Computed values

Ca₂LaInSe₄ (P2/m) / r2SCAN+rVV10 / elastic constant (C44): 33.3 GPa / elastic constant (C55): 36.6 GPa / elastic constant (C66): 24.1 GPa / elastic constant (C15): -18.3 GPa / elastic constant (C25): 10.7 GPa / elastic constant (C35): 1.3 GPa
Ag3MgF6 (P21/c) / r²SCAN / elastic constant (C11): 94.9 GPa / elastic constant (C12): 74.5 GPa / elastic constant (C13): 60.5 GPa / elastic constant (C22): 111 GPa / elastic constant (C23): 56.6 GPa / elastic constant (C33): 85.7 GPa
RbSbS₂ (P1̄) / r2SCAN+rVV10 / elastic constant (C11): 33.6 GPa / elastic constant (C12): 13.4 GPa / elastic constant (C13): 11.3 GPa / elastic constant (C22): 37.5 GPa / elastic constant (C23): 9.2 GPa / elastic constant (C33): 59.6 GPa
LaMn₆Al₆ (Imm2) / r²SCAN / elastic constant (C44): 70.5 GPa / elastic constant (C55): 67.5 GPa / elastic constant (C66): 63.1 GPa
NaCl-type PrBi / r2SCAN+rVV10 / elastic constant (C11): 141 GPa / elastic constant (C12): 13.6 GPa / elastic constant (C44): 20.9 GPa
AsTeS₃ (P2₁/c) / r2SCAN+rVV10 / elastic constant (C46): 0.6 GPa
Ta2PtSe7 (C2/m) / r2SCAN+rVV10 / elastic constant (C44): 46.5 GPa / elastic constant (C55): 22.3 GPa / elastic constant (C66): 11.6 GPa / elastic constant (C15): -0.5 GPa / elastic constant (C25): -2.9 GPa / elastic constant (C35): -20.4 GPa
CaPb₂O₂Br₂ (C2/m) / r2SCAN+rVV10 / elastic constant (C11): 82.1 GPa / elastic constant (C12): 25.5 GPa / elastic constant (C13): 12.1 GPa / elastic constant (C22): 65.7 GPa / elastic constant (C23): 19.3 GPa / elastic constant (C33): 38.9 GPa
In₂Se₃ (C2/m) / r2SCAN+rVV10 / elastic constant (C46): 1.3 GPa
La₆P₅F (C2/m) / r2SCAN+rVV10 / elastic constant (C46): 15.5 GPa
La₂TiGe₆ (Fm3̄m) / r²SCAN / elastic constant (C11): 133 GPa / elastic constant (C12): 64.1 GPa / elastic constant (C44): 38.1 GPa
ZrVSe₄ (C2/m) / r2SCAN+rVV10 / elastic constant (C11): 42.0 GPa / elastic constant (C12): 15.4 GPa / elastic constant (C13): 28.9 GPa / elastic constant (C22): 98.2 GPa / elastic constant (C23): 28.9 GPa / elastic constant (C33): 77.0 GPa
Sr₃LaCr₂O₈ (Amm2) / r2SCAN+U / elastic constant (C44): 79.4 GPa / elastic constant (C55): 79.3 GPa / elastic constant (C66): 97.4 GPa
BaAgAs (P6̄m2) / r2SCAN+rVV10 / elastic constant (C11): 118 GPa / elastic constant (C12): 38.9 GPa / elastic constant (C13): 26.8 GPa / elastic constant (C33): 75.0 GPa / elastic constant (C44): 28.3 GPa
Sr4CoSbO8 (Cmmm) / r2SCAN+U / elastic constant (C11): 192 GPa / elastic constant (C12): 84.8 GPa / elastic constant (C13): 60.4 GPa / elastic constant (C22): 247 GPa / elastic constant (C23): 87.6 GPa / elastic constant (C33): 165 GPa
Mg₃IrIn₃Ge₂ (P6̄2m) / r²SCAN / elastic constant (C11): 112 GPa / elastic constant (C12): 55.1 GPa / elastic constant (C13): 57.7 GPa / elastic constant (C33): 86.8 GPa / elastic constant (C44): 24.4 GPa